Within PBEsol on HSE06 geometries, a pair made of Fe at the Ga position and Li at an interstitial site (Fe_Ga–Li_i) in α-GaN (charge 0, spin 2, about Cs symmetry, nucleus: Ga with 4 N at 1.92 to 1.95 Å, 3.01 Å from the atom with the most spin) is found to have a quadrupole coupling eQVzz/h of ⁶⁹Ga of -6.15 MHz and a net spin on the atom (in its Voronoi cell) of 0.011 electrons.